Calculated properties

## monoclinic HfO2 in P21/c, interstitial Al
r²SCAN with HSE06 band edges results
remark: further charges may be stable
E_ZPL (hole capture, initial charge +1): 4.19 eV
relaxation energy for hole capture in charge state +1: 1.53 eV
PL peak position for radiative hole capture by the +1 charge state: 2.66 eV
emission FWHM at room temperature for hole capture in charge state +1: 0.77 eV

## NbAs in No. 109, dilute solid solution of nickel
DFT (r2SCAN) results
remark: it replaces Nb; with a chemical potential of -1.35 eV for the replaced atom
ΔH_sol (elemental solute reference): 1.81 eV

## c-BN, S-for-N substitution next to a missing B atom
DFT (r2SCAN) results
remark: v_B(-3) may not be converged
Eb (positive if bound) for S_N^{•} + V_B′′′ → (S_N-V_B)′′: 4.30 eV

## In3S4 in No. 227, (111) slab, outermost layer In, subsurface In and 3 S and, on the other side, outermost layer In, subsurface 3 S
DFT (r2SCAN) results
average surface energy: 0.047 J m⁻²
azimuthally averaged mean surface stress (tensile > 0): 1.5 N/m